DFT results

In2GaAl3N6 (space group #8)
functional: GGA-PBE
cell volume per atom: 12 Å³/atom

Sc2Pd2Pb (space group #127)
functional: PET-OMat-S (machine-learned potential)
bulk modulus B: 93 GPa

CaRuO2Se (space group #123)
functional: SevenNet-l3i5 (machine-learned potential)
second-order elastic constant C44: 8.84 GPa
ν (Hill average): 0.355

Sn2GeSiO8 (space group #35)
functional: GGA-PBEsol
cell parameter a: 6.407 Å
unit-cell parameter b: 6.424 Å
cell length c: 6.022 Å
ρ_calc: 6.245 g/cm3
⟨d_NN⟩: 1.878 Å

W3MoSi8 (space group C2/m), +0.75% uniaxial strain along [010]
functional: MACE-MPA-0 (machine-learned potential)
elastic strain energy: 1.074 meV per atom
axial stress under uniaxial loading (tensile positive): 3.367 GPa

AgAuCu2In8 (space group #89)
functional: GGA-PBE
remark: doubtful: it includes the strain energy of another functional's geometry
formation energy per atom: 0.0 eV atom⁻¹

SnN (space group #225)
functional: r²SCAN
bulk modulus B: 148 GPa

ordered Sn0.5Si0.5O2 (space group #113), keeping the SnGeO4 lattice
functional: GGA-PBE
hole eff. mass (directional harmonic avg.): 1.723 m₀